Simulation summary

Task: estimate the PET-OMat-S (machine-learned potential) result for PbBeSSe in Pmm2.
Answer: frequency of the lowest Γ-point optical mode (negative values denote imaginary frequencies) 72.16 cm⁻¹

Task: estimate the PBEsol result for CoFe3 in P4/mmm.
Answer: frequency of the lowest Γ-point optical mode (negative values denote imaginary frequencies) 204.9 cm⁻¹

Task: estimate the MACE-MPA-0 (machine-learned potential) result for La2PtVO6 in P4/mmm.
Answer: frequency of the lowest Γ-point optical mode (negative values denote imaginary frequencies) -216.0 cm⁻¹

Task: estimate the PBE result for Cs2SiF6 in Fm-3m (remark: doubtful).
Answer: frequency of the lowest Γ-point optical mode (negative values denote imaginary frequencies) 56.78 cm⁻¹

Task: estimate the PET-OMat-S (machine-learned potential) result for ZrTi7N8 in C2/m.
Answer: frequency of the lowest Γ-point optical mode (negative values denote imaginary frequencies) 152.2 cm⁻¹

Q: What does PET-OMat-S (machine-learned potential) give for NiAuIn2 in P2/m?
A: The frequency of the lowest Γ-point optical mode (negative values denote imaginary frequencies) is 39.76 cm⁻¹.

Task: estimate the PBEsol result for ordered In0.5Al0.5N in P3m1.
Answer: frequency of the lowest Γ-point optical mode (negative values denote imaginary frequencies) 66.01 cm⁻¹

Q: What does PBEsol give for PbZrO3 in P4mm ((001) plane strained biaxially by -2%)?
A: The frequency of the lowest Γ-point optical mode (negative values denote imaginary frequencies) is -32.33 cm⁻¹.

Task: estimate the Vashishta (force field) result for SiO2 in Fd-3m (uniaxial strain ε = +2.4% along [111]).
Answer: frequency of the lowest Γ-point optical mode (negative values denote imaginary frequencies) -155.6 cm⁻¹

Q: What does PBE give for Al4P2AsSb in P-42m (uniaxial strain ε = -3.6% along [110])?
A: The frequency of the lowest Γ-point optical mode (negative values denote imaginary frequencies) is 84.40 cm⁻¹.

Q: What does PET-OMat-S (machine-learned potential) give for cubic Ni4N?
A: The frequency of the lowest Γ-point optical mode (negative values denote imaginary frequencies) is 116.2 cm⁻¹.

Task: estimate the rev-vdW-DF2 result for Cu3Au-type Pd3Sn (uniaxial strain ε = -0.5% along [111]).
Answer: frequency of the lowest Γ-point optical mode (negative values denote imaginary frequencies) 107.4 cm⁻¹

Q: What does PET-MAD-S 1.6+D3(BJ) (machine-learned potential) give for InTe in P6_3/mmc (fixed InSe cell)?
A: The frequency of the lowest Γ-point optical mode (negative values denote imaginary frequencies) is 20.92 cm⁻¹.

Task: estimate the PBE result for LiGaAsCl in I212121.
Answer: frequency of the lowest Γ-point optical mode (negative values denote imaginary frequencies) 48.80 cm⁻¹

Q: What does LDA give for In2NAs in R3m?
A: The frequency of the lowest Γ-point optical mode (negative values denote imaginary frequencies) is 48.74 cm⁻¹.

Task: estimate the LDA result for B3 ZnO ((111) plane strained biaxially by -1.5%).
Answer: frequency of the lowest Γ-point optical mode (negative values denote imaginary frequencies) 411.2 cm⁻¹

Q: What does GFN1-xTB (tight binding) give for lonsdaleite Ge?
A: The frequency of the lowest Γ-point optical mode (negative values denote imaginary frequencies) is 49.34 cm⁻¹.

Q: What does PBE give for hcp Pt in P63/mmc?
A: The frequency of the lowest Γ-point optical mode (negative values denote imaginary frequencies) is 18.30 cm⁻¹.

Q: What does PBE give for V2CN in P4/mmm (-0.8% biaxial strain in the (110) plane)?
A: The frequency of the lowest Γ-point optical mode (negative values denote imaginary frequencies) is 191.4 cm⁻¹.

Task: estimate the PBEsol result for an ultrathin sheet of ScSbSeTe2.
Answer: frequency of the lowest Γ-point optical mode (negative values denote imaginary frequencies) 53.17 cm⁻¹

Q: What does Stillinger-Weber (force field) give for a sheet of WMoS4 (+1.5% uniaxial strain in its plane, at right angles to a shortest lattice vector)?
A: The frequency of the lowest Γ-point optical mode (negative values denote imaginary frequencies) is 140.4 cm⁻¹.

Task: estimate the PBEsol result for ScGeSe2I in I-4m2.
Answer: frequency of the lowest Γ-point optical mode (negative values denote imaginary frequencies) 32.30 cm⁻¹

Task: estimate the PBEsol result for LiFeN in P6_3mc (uniaxial strain ε = +1.5% along [0001]).
Answer: frequency of the lowest Γ-point optical mode (negative values denote imaginary frequencies) 57.24 cm⁻¹

Task: estimate the GFN1-xTB (tight binding) result for ordered Si0.3Ge0.7 in Cm.
Answer: frequency of the lowest Γ-point optical mode (negative values denote imaginary frequencies) 61.90 cm⁻¹